Relaxed structures from a DFT study of an adatom of Cr on free-standing monolayer 1T-PtSe2

They can include metastable forms and reference structures, such as a clean host or a free molecule. Learned potentials proposed many of the starting structures, and made any amorphous part.

A slab (CrPt25Se50, charge -2, net moment 2 μB), relaxed in HSE06:
76
Lattice="18.4601 0 0 -9.23 15.9869 0 0 0 19" pbc="T T F"
Se 3.847 4.339 7.399
Se 5.562 1.04 7.549
Se 1.976 1.1 7.489
Se 12.762 1.131 7.474
Se 7.415 4.273 7.49
Se 11.055 4.293 7.505
Se 14.771 4.267 7.542
Se -1.844 7.467 7.541
Se 1.849 7.464 7.528
Se 5.57 7.471 7.495
Se 9.234 7.492 7.53
Se 12.919 7.491 7.549
Se 9.22 1.048 7.561
Se -0.028 4.203 7.588
Se -3.695 10.668 7.588
Se 0.011 10.667 7.576
Se -1.84 13.852 7.596
Se 16.608 1.014 7.744
Se 3.714 10.706 7.652
Se 11.069 10.71 7.677
Se 7.406 10.756 7.7
Se -5.584 13.832 7.663
Se 1.908 13.844 7.664
Se 5.665 13.853 7.974
Se 9.125 13.853 7.96
Pt 1.902 3.197 8.777
Pt 5.565 3.206 8.791
Pt 9.234 3.203 8.823
Pt 12.885 3.224 8.829
Pt -3.691 6.404 8.842
Pt 0.007 6.378 8.832
Pt 3.715 6.391 8.79
Pt 7.395 6.396 8.813
Pt 11.074 6.408 8.832
Pt 3.715 0.006 8.894
Pt 11.071 0.005 8.91
Pt 16.571 3.209 8.931
Pt -5.528 9.598 8.903
Pt -1.837 9.589 8.866
Pt 1.849 9.583 8.875
Pt 5.534 9.575 8.903
Pt 9.248 9.584 8.934
Pt -3.685 12.787 8.911
Pt 0.01 12.785 8.904
Pt -1.84 15.985 8.886
Pt 0.066 0.073 8.998
Pt 14.731 0.067 9.035
Pt -7.383 12.793 9.061
Pt 3.703 12.786 9.052
Pt 7.38 12.668 9.331
Se 7.388 2.148 10.141
Se 3.725 2.176 10.104
Se 1.877 5.304 10.088
Se 5.548 5.327 10.093
Se 9.234 5.332 10.123
Se 12.915 5.352 10.142
Se 11.064 2.16 10.153
Se 14.682 2.23 10.224
Se -1.847 5.371 10.158
Se -3.673 8.516 10.168
Se 0.005 8.504 10.15
Se 3.681 8.477 10.156
Se 7.382 8.481 10.177
Se 11.1 8.496 10.195
Se -1.834 11.709 10.189
Se 1.8 11.681 10.237
Se -3.672 14.915 10.22
Se -0.005 14.911 10.22
Se -5.477 11.699 10.256
Se -7.331 14.99 10.286
Se 3.657 14.975 10.295
Se 5.44 11.562 10.388
Se 9.33 11.586 10.407
Se -0.288 2.078 10.472
Cr 7.443 15.963 10.701
Se 7.176 13.823 11.601

A slab (CrPt25Se50, charge -2, net moment 6 μB), relaxed in HSE06:
76
Lattice="18.4601 0 0 -9.23 15.9869 0 0 0 19" pbc="T T F"
Se 16.198 1.306 7.475
Se 12.846 1.083 7.734
Se 14.715 4.321 7.734
Se 9.206 1.082 7.79
Se 0.007 4.243 7.776
Se 3.731 4.264 7.799
Se 7.366 4.268 7.82
Se 11.003 4.306 7.763
Se -1.854 7.468 7.791
Se 1.854 7.451 7.785
Se 5.542 7.459 7.801
Se 9.217 7.474 7.82
Se 12.897 7.474 7.79
Se 7.403 10.625 7.799
Se 0.004 10.656 7.803
Se 3.705 10.657 7.785
Se 1.835 13.859 7.791
Se 5.56 13.86 7.776
Se 1.939 0.984 7.9
Se 5.505 1.044 7.884
Se -3.688 10.675 7.871
Se 11.079 10.697 7.883
Se -1.859 13.844 7.871
Se 9.348 13.817 7.9
Se -5.515 13.842 7.995
Pt 18.4 0.035 8.901
Pt 14.7 0.056 9.014
Pt 12.889 3.217 9.037
Pt 16.532 3.229 9.015
Pt 11.053 0.007 9.088
Pt 1.867 3.177 9.103
Pt 9.214 3.205 9.105
Pt 0 6.38 9.077
Pt 3.689 6.387 9.102
Pt 7.373 6.402 9.118
Pt 11.061 6.405 9.105
Pt 14.751 6.412 9.088
Pt -1.829 9.582 9.124
Pt 1.858 9.586 9.09
Pt 5.544 9.6 9.102
Pt 0.018 12.781 9.124
Pt 3.705 12.798 9.077
Pt 7.413 12.783 9.103
Pt 5.524 3.191 9.151
Pt -5.527 9.585 9.151
Pt 9.229 9.608 9.15
Pt -3.657 12.77 9.232
Pt -1.834 15.981 9.151
Pt -7.33 12.762 9.303
Pt -5.487 15.954 9.304
Se -0.096 2.095 10.286
Se 14.738 2.149 10.331
Se 7.369 15.024 10.286
Se 7.396 2.13 10.44
Se 11.073 2.139 10.375
Se -1.852 5.335 10.384
Se 1.833 5.329 10.392
Se 5.527 5.338 10.421
Se 9.222 5.334 10.414
Se 12.915 5.328 10.375
Se -3.669 8.525 10.44
Se 0.022 8.506 10.395
Se 3.692 8.527 10.401
Se 7.371 8.533 10.421
Se 11.084 8.517 10.44
Se 1.875 11.716 10.395
Se 5.532 11.736 10.391
Se 0.013 14.902 10.44
Se 3.684 14.924 10.384
Se 3.673 2.154 10.487
Se -5.472 11.648 10.545
Se -1.778 11.685 10.47
Se 9.201 11.729 10.487
Se -3.593 14.902 10.546
Se -6.833 14.603 10.96
Cr -8.922 15.81 11.525

A slab (CrPt25Se50, charge +2, net moment 4 μB), relaxed in rev-vdW-DF2:
76
Lattice="18.5935 0 0 -9.2967 16.1024 0 0 0 19" pbc="T T F"
Se 7.439 4.288 7.446
Se 9.307 7.526 7.45
Se 13.042 1.045 7.521
Se 1.883 1.093 7.518
Se 5.55 1.052 7.526
Se 9.298 1.051 7.485
Se 16.724 1.073 7.521
Se 3.694 4.289 7.515
Se 11.179 4.286 7.454
Se 14.919 4.277 7.532
Se -1.845 7.514 7.535
Se 1.842 7.513 7.531
Se 5.564 7.523 7.479
Se 13.041 7.528 7.491
Se -0.008 10.735 7.541
Se 3.704 10.742 7.526
Se -3.719 10.756 7.54
Se 7.426 10.76 7.512
Se 11.16 10.78 7.533
Se -1.879 13.944 7.538
Se 1.857 13.941 7.528
Se 9.287 13.935 7.517
Se 5.584 13.957 7.544
Se 0.004 4.274 7.56
Se -5.607 13.975 7.575
Pt 7.436 0.004 8.837
Pt 5.597 3.233 8.803
Pt 9.306 3.22 8.779
Pt 13.016 3.219 8.813
Pt -3.715 6.437 8.84
Pt 3.724 6.444 8.83
Pt 7.445 6.441 8.775
Pt 11.164 6.44 8.783
Pt 5.574 9.657 8.827
Pt 9.294 9.65 8.807
Pt 13.01 9.666 8.842
Pt -9.287 16.101 8.789
Pt 1.859 16.099 8.833
Pt 3.73 0.039 8.898
Pt 14.869 0.012 8.872
Pt 1.897 3.227 8.885
Pt 16.719 3.203 8.884
Pt 0.001 6.435 8.874
Pt -1.864 9.663 8.863
Pt 1.854 9.66 8.858
Pt -3.733 12.891 8.885
Pt -0.007 12.882 8.861
Pt 3.716 12.88 8.863
Pt 7.441 12.855 8.872
Pt 11.123 12.869 8.897
Se 7.457 2.173 10.13
Se 11.15 2.164 10.132
Se 5.609 5.373 10.125
Se 9.303 5.367 10.097
Se 12.996 5.362 10.138
Se 7.448 8.566 10.125
Se 11.141 8.566 10.136
Se 3.773 2.188 10.201
Se 14.847 2.154 10.198
Se -1.869 5.36 10.198
Se 1.883 5.38 10.196
Se -3.738 8.577 10.166
Se -0.004 8.585 10.189
Se 3.732 8.58 10.16
Se -5.593 11.797 10.208
Se -1.867 11.81 10.193
Se 1.857 11.809 10.186
Se 5.575 11.788 10.186
Se 9.28 11.76 10.198
Se -3.704 15.048 10.208
Se -0.001 15.048 10.163
Se 3.712 15.035 10.188
Se 7.462 15.017 10.239
Se 0.042 2.143 10.261
Se -7.414 15.037 10.285
Cr 0.051 -0.001 11.554

A slab (CrPt25Se50, charge +1, net moment 5 μB), relaxed in rev-vdW-DF2:
76
Lattice="18.5935 0 0 -9.2967 16.1024 0 0 0 19" pbc="T T F"
Se 1.85 1.063 7.496
Se 5.578 1.064 7.476
Se 9.307 1.063 7.497
Se 12.989 1.089 7.479
Se 16.76 1.09 7.477
Se -0.014 4.291 7.497
Se 3.714 4.292 7.458
Se 7.442 4.292 7.458
Se 11.171 4.291 7.498
Se 14.875 4.286 7.517
Se -1.867 7.515 7.502
Se 1.851 7.52 7.476
Se 5.578 7.52 7.458
Se 9.305 7.519 7.476
Se 13.023 7.515 7.502
Se -3.719 10.735 7.506
Se -0.004 10.742 7.502
Se 3.714 10.749 7.496
Se 7.442 10.749 7.495
Se 11.16 10.742 7.501
Se -5.582 13.949 7.501
Se -1.856 13.949 7.502
Se 5.579 13.926 7.478
Se 1.867 13.96 7.516
Se 9.289 13.96 7.516
Pt 14.876 0.001 8.746
Pt 0.013 0.018 8.839
Pt 3.721 0.002 8.814
Pt 7.435 0.002 8.814
Pt 11.143 0.018 8.84
Pt -1.838 3.224 8.839
Pt 1.868 3.226 8.8
Pt 5.578 3.222 8.787
Pt 9.288 3.226 8.801
Pt 12.994 3.224 8.841
Pt -3.719 6.44 8.836
Pt 0.003 6.443 8.814
Pt 3.72 6.441 8.787
Pt 7.436 6.44 8.787
Pt 11.154 6.443 8.815
Pt -5.578 9.662 8.828
Pt -1.859 9.662 8.829
Pt 1.859 9.659 8.814
Pt 5.578 9.651 8.8
Pt 9.297 9.659 8.813
Pt -7.439 12.883 8.835
Pt -3.719 12.882 8.828
Pt 0.001 12.883 8.835
Pt 3.728 12.863 8.839
Pt 7.429 12.862 8.839
Se 3.727 2.159 10.126
Se 7.429 2.159 10.126
Se 1.874 5.369 10.126
Se 5.578 5.368 10.109
Se 9.282 5.369 10.127
Se 0.008 8.584 10.142
Se 3.725 8.575 10.126
Se 7.431 8.576 10.125
Se 11.148 8.584 10.142
Se -3.719 15.039 10.142
Se 14.876 2.143 10.178
Se 0.024 2.161 10.158
Se 11.132 2.161 10.159
Se -1.849 5.373 10.16
Se 13.005 5.373 10.161
Se -3.719 8.588 10.156
Se -5.578 11.809 10.155
Se -1.859 11.809 10.155
Se 1.861 11.798 10.159
Se 5.578 11.78 10.158
Se 9.296 11.797 10.159
Se -7.428 15.036 10.159
Se -0.01 15.036 10.159
Se 3.723 15.032 10.177
Se 7.433 15.031 10.176
Cr 14.873 -0.001 11.542

A slab (CrPt25Se50, net moment 4 μB), relaxed in rev-vdW-DF2:
76
Lattice="18.5935 0 0 -9.2967 16.1024 0 0 0 19" pbc="T T F"
Se 12.806 1.194 7.574
Se 9.259 1.079 7.721
Se 7.393 4.32 7.734
Se 11.131 4.325 7.721
Se 5.556 1.085 7.754
Se -0.015 4.266 7.845
Se 3.68 4.296 7.797
Se 14.893 4.271 7.791
Se -1.853 7.505 7.794
Se 1.852 7.519 7.806
Se 5.557 7.547 7.797
Se 9.276 7.528 7.755
Se 13.021 7.515 7.772
Se -3.71 10.73 7.794
Se 0.012 10.734 7.794
Se 11.162 10.75 7.831
Se 3.736 10.763 7.846
Se -5.588 13.943 7.83
Se -1.857 13.95 7.772
Se 1.888 13.951 7.791
Se 16.771 0.994 7.937
Se 1.811 1.057 7.862
Se 7.428 10.785 7.863
Se 5.665 13.962 7.937
Se 9.307 13.949 7.964
Pt 14.739 0.079 9.005
Pt 9.264 3.24 9.033
Pt 7.426 0.009 9.075
Pt 11.11 0.039 9.053
Pt 5.561 3.229 9.09
Pt 12.959 3.24 9.054
Pt -0.003 6.436 9.134
Pt 3.709 6.447 9.125
Pt 11.143 6.447 9.076
Pt 14.874 6.43 9.107
Pt 7.421 6.451 9.09
Pt -5.565 9.65 9.122
Pt -1.851 9.657 9.117
Pt 1.862 9.666 9.135
Pt 9.305 9.651 9.132
Pt -3.702 12.876 9.121
Pt 0.009 12.888 9.106
Pt -5.564 16.1 9.132
Pt 1.851 3.216 9.164
Pt 16.738 3.202 9.176
Pt 5.578 9.671 9.165
Pt -7.404 12.863 9.213
Pt 3.737 12.888 9.176
Pt 7.484 12.858 9.31
Pt -9.254 16.074 9.31
Se 7.433 2.161 10.387
Se 11.105 2.176 10.369
Se 14.807 2.158 10.438
Se 5.576 5.368 10.429
Se 9.282 5.364 10.387
Se 12.994 5.369 10.416
Se -3.709 8.572 10.437
Se 0.002 8.587 10.449
Se 11.166 8.564 10.436
Se -1.841 11.808 10.436
Se -3.693 15.032 10.435
Se -0.012 15.046 10.415
Se 3.674 15.082 10.439
Se 3.737 2.148 10.454
Se 0.001 2.167 10.545
Se -1.872 5.375 10.459
Se 1.862 5.375 10.467
Se 3.713 8.582 10.468
Se 7.445 8.571 10.454
Se 9.367 11.717 10.549
Se -5.521 11.776 10.48
Se 1.846 11.815 10.459
Se 5.562 11.798 10.546
Se -7.323 15.014 10.549
Se 8 14.704 11.002
Cr 5.976 15.869 11.426

A slab (CrPt25Se50, charge -1, net moment 3 μB), relaxed in rev-vdW-DF2:
76
Lattice="18.5935 0 0 -9.2967 16.1024 0 0 0 19" pbc="T T F"
Se 2.038 1.149 7.426
Se 12.836 1.149 7.425
Se 0.003 4.293 7.53
Se 3.746 4.319 7.516
Se 7.438 4.31 7.525
Se 11.129 4.319 7.516
Se 14.872 4.292 7.53
Se -1.86 7.525 7.539
Se 5.591 7.534 7.546
Se 9.284 7.534 7.547
Se 16.735 1.033 7.592
Se 5.604 1.064 7.552
Se 9.271 1.064 7.552
Se 1.865 7.533 7.55
Se 13.01 7.533 7.551
Se -3.725 10.743 7.577
Se 0.006 10.743 7.577
Se 3.728 10.765 7.648
Se 11.147 10.765 7.649
Se -5.615 13.942 7.625
Se 1.897 13.942 7.624
Se -1.859 13.962 7.586
Se 7.438 10.823 7.698
Se 5.681 13.915 7.856
Se 9.194 13.916 7.857
Pt 1.886 3.237 8.838
Pt 12.989 3.237 8.838
Pt 3.736 0.008 8.896
Pt 7.437 0.004 8.906
Pt 11.139 0.008 8.896
Pt 14.799 0.05 8.892
Pt 0.076 0.05 8.895
Pt -1.859 3.229 8.867
Pt 5.584 3.228 8.853
Pt 9.29 3.228 8.853
Pt -3.72 6.442 8.859
Pt 0.001 6.442 8.858
Pt 3.725 6.447 8.862
Pt 7.437 6.445 8.873
Pt 11.15 6.447 8.863
Pt -5.572 9.661 8.915
Pt -1.859 9.662 8.888
Pt 1.854 9.661 8.914
Pt 5.568 9.653 8.949
Pt 9.307 9.652 8.949
Pt -3.719 12.882 8.914
Pt 0 12.882 8.914
Pt -7.437 12.879 9.027
Pt 3.718 12.879 9.026
Pt 7.437 12.796 9.293
Se 0.017 2.187 10.209
Se 3.729 2.17 10.18
Se 7.437 2.164 10.196
Se 11.145 2.169 10.18
Se 14.859 2.186 10.208
Se -1.859 5.375 10.179
Se 1.861 5.374 10.185
Se 5.576 5.368 10.187
Se 9.298 5.368 10.187
Se 13.014 5.373 10.185
Se -3.708 8.572 10.209
Se -0.01 8.572 10.209
Se 3.701 8.56 10.234
Se 7.437 8.557 10.246
Se 11.173 8.56 10.234
Se -1.859 11.802 10.226
Se -5.534 11.791 10.273
Se 1.815 11.791 10.273
Se -3.718 15.024 10.252
Se 0 15.024 10.252
Se -7.416 15.095 10.258
Se 3.698 15.096 10.257
Cr 7.436 15.958 10.333
Se 5.479 11.692 10.41
Se 9.396 11.691 10.411
Se 7.441 14.078 11.575

A slab (CrPt25Se50, charge -2, net moment 2 μB), relaxed in r2SCAN+rVV10:
76
Lattice="18.4222 0 0 -9.2111 15.9541 0 0 0 19" pbc="T T F"
Se 1.992 1.121 7.497
Se 12.701 1.138 7.491
Se 3.794 4.316 7.477
Se 7.371 4.264 7.549
Se 5.541 1.04 7.594
Se 9.178 1.046 7.601
Se -0.035 4.211 7.614
Se 14.732 4.242 7.596
Se 11.022 4.276 7.555
Se -1.856 7.442 7.593
Se 1.833 7.445 7.585
Se 5.541 7.456 7.567
Se 9.196 7.459 7.583
Se 12.883 7.459 7.603
Se -3.701 10.636 7.628
Se -0.005 10.634 7.62
Se -1.853 13.821 7.635
Se 16.565 1.022 7.701
Se 3.691 10.663 7.691
Se 7.369 10.711 7.733
Se 11.032 10.668 7.704
Se -5.58 13.802 7.684
Se 1.876 13.807 7.679
Se 5.624 13.807 7.936
Se 9.096 13.814 7.936
Pt 3.69 -0.001 8.947
Pt 1.878 3.194 8.861
Pt 5.525 3.191 8.875
Pt 9.203 3.19 8.894
Pt 12.84 3.204 8.896
Pt -0.006 6.364 8.907
Pt 3.689 6.376 8.879
Pt 7.363 6.377 8.9
Pt 11.038 6.382 8.907
Pt 14.726 6.375 8.918
Pt -1.85 9.562 8.935
Pt 1.83 9.56 8.948
Pt 14.665 0.049 8.994
Pt 0.054 0.062 8.988
Pt 16.551 3.191 8.971
Pt 5.51 9.555 8.983
Pt 9.214 9.557 8.994
Pt 12.891 9.569 8.966
Pt -3.696 12.756 8.967
Pt -0.008 12.753 8.961
Pt -1.853 15.949 8.95
Pt 1.817 15.951 8.954
Pt 3.679 12.754 9.081
Pt 11.036 12.763 9.089
Pt 7.354 12.664 9.335
Se 7.355 2.138 10.233
Se 11.024 2.132 10.244
Se 3.698 2.152 10.205
Se -1.85 5.336 10.247
Se 1.854 5.296 10.195
Se 5.517 5.309 10.203
Se 9.202 5.309 10.221
Se 12.877 5.32 10.238
Se -0.013 8.484 10.247
Se 14.683 2.174 10.31
Se -3.682 8.49 10.259
Se 3.656 8.462 10.263
Se 7.357 8.467 10.277
Se 11.061 8.473 10.282
Se -5.493 11.676 10.326
Se -1.849 11.683 10.273
Se 1.789 11.665 10.313
Se -3.689 14.878 10.301
Se -0.013 14.874 10.298
Se 3.654 14.943 10.328
Se -7.357 14.957 10.326
Se -0.129 2.117 10.429
Se 5.421 11.57 10.458
Se 9.288 11.577 10.46
Cr 16.58 0.134 10.566
Se 7.315 13.986 11.523

A slab (CrPt25Se50, charge -2, net moment 6 μB), relaxed in rev-vdW-DF2:
76
Lattice="18.5935 0 0 -9.2967 16.1024 0 0 0 19" pbc="T T F"
Se 16.398 1.267 7.544
Se 9.273 1.084 7.789
Se 12.96 1.089 7.752
Se 0.009 4.266 7.802
Se 3.744 4.287 7.816
Se 7.417 4.298 7.817
Se 11.1 4.326 7.77
Se 14.833 4.334 7.752
Se -1.864 7.52 7.803
Se 1.862 7.504 7.797
Se 5.578 7.515 7.804
Se 9.283 7.531 7.817
Se 12.994 7.53 7.788
Se 0.003 10.733 7.813
Se 3.729 10.738 7.797
Se 7.456 10.716 7.816
Se 1.853 13.957 7.803
Se 5.607 13.962 7.803
Se 1.933 0.995 7.911
Se 5.545 1.048 7.887
Se -3.714 10.753 7.878
Se 11.162 10.776 7.887
Se -1.872 13.943 7.878
Se 9.402 13.931 7.911
Se -5.563 13.947 8.002
Pt 18.496 0.057 8.928
Pt 11.133 0.006 9.118
Pt 14.821 0.048 9.077
Pt 9.282 3.226 9.126
Pt 12.987 3.237 9.076
Pt 16.665 3.243 9.077
Pt -0.001 6.425 9.117
Pt 3.715 6.431 9.134
Pt 7.426 6.448 9.139
Pt 11.144 6.451 9.126
Pt 14.858 6.458 9.118
Pt 1.87 9.655 9.124
Pt 5.584 9.67 9.134
Pt 3.732 12.89 9.117
Pt 1.881 3.2 9.152
Pt 5.565 3.212 9.177
Pt -5.566 9.652 9.178
Pt -1.843 9.65 9.155
Pt 9.298 9.677 9.177
Pt 0.018 12.874 9.156
Pt 7.466 12.874 9.152
Pt -1.845 16.097 9.178
Pt -7.394 12.863 9.335
Pt -3.688 12.864 9.26
Pt -5.54 16.074 9.335
Se -0.075 2.115 10.402
Se 11.15 2.153 10.427
Se 14.841 2.166 10.411
Se -1.867 5.369 10.446
Se 13.007 5.37 10.427
Se 3.714 15.034 10.447
Se 7.427 15.11 10.402
Se 7.451 2.148 10.485
Se 3.705 2.17 10.548
Se 1.848 5.367 10.458
Se 5.571 5.375 10.47
Se 9.29 5.372 10.454
Se -3.697 8.586 10.495
Se 0.02 8.568 10.452
Se 3.722 8.586 10.453
Se 7.427 8.59 10.47
Se 11.162 8.576 10.484
Se -1.796 11.772 10.522
Se 1.886 11.801 10.453
Se 5.573 11.818 10.458
Se 9.27 11.809 10.548
Se 0.013 15.012 10.495
Se -5.515 11.738 10.599
Se -3.626 15.009 10.599
Se -6.919 14.73 11.029
Cr -8.976 15.917 11.456
